compound	space group	case	method	result
Rb2ZrTe3	P21/c	(100) surface	r²SCAN	E_surf 0.18 J/m^2
AgTiO5As(100) slab	Pna21	-	r2SCAN+rVV10	E_surf 0.91 J/m^2
GaCd2Ag2AsTe6	Cm	-	TASK	calculated offset of the lowest direct gap above the band gap from the TASK meta-GGA 0.01 eV
AgSi2BP4	I-42m	-	r2SCAN with the gap of HSE06, with independent particles	maximum refractive index over all polarization directions at a wavelength of 1550 nm 3.46
AlPdO2	R-3m	-	r²SCAN	bulk modulus B 207 GPa
TaWC	P31m	-	r²SCAN	density 15.97 g/cm^3; energy above the convex hull of competing phases 83 meV per atom; E_coh per atom 8.22 eV per atom; total DOS at the Fermi energy 0.34 per eV per atom
cubic K3Sb	Fm-3m	temperature: 600, bands: hse06, doping: 21	Boltzmann transport at a constant relaxation time (r2SCAN's bands fitted to HSE06's, with spin-orbit coupling)	peak thermoelectric power factor (PF) for holes at 600 K with a constant relaxation time of 10 fs 25.9 μW/(cm K²); maximum p-type power factor along the best axis at 600 K (τ = 10 fs) 25.9 μW/(cm K²); p-type power factor anisotropy at 600 K (best-axis peak over worst-axis value at the same doping) 1.0
In3S4	Cmmm	start: r²SCAN	G0W0@r2SCAN	G0W0 electron lifetime at 2 eV 8.5 fs; G0W0 electron inelastic mean free path at 2 eV 3.7 nm; G0W0 hole lifetime at 2 eV 21.1 fs; hole IMFP at 2 eV (G0W0) 5.5 nm; G0W0 electron inelastic mean free path at 5 eV 1.6 nm
CsB3Se5	P212121	-	r2SCAN+rVV10	ΔHf -0.47 eV per atom
PdKCsC2	P41212	-	r²SCAN	net magnetization 0.00 μ_B/atom
Sn4CaTe5	I4/mmm	-	HSE	calculated Eg^dir 0.53 eV
Hf2ZnS4	P-3m1	-	r²SCAN	rigidity modulus 26 GPa; modulus of elasticity 68 GPa
SnGe2O6	P321	-	r²SCAN	density 6.60 g/cm^3; energy above the convex hull of competing phases 17 meV per atom; E_coh per atom 4.94 eV per atom
Ag2ZrV5Te8	P-1	-	r²SCAN	density 6.50 g/cm^3; energy above the convex hull of competing phases 51 meV per atom; E_coh per atom 3.88 eV per atom
KYO2	R-3m	-	r2SCAN+U	atomic volume 16.0 Å3/atom
MoAc2SrO6	P21/c	-	r²SCAN	rigidity modulus 48 GPa; modulus of elasticity 128 GPa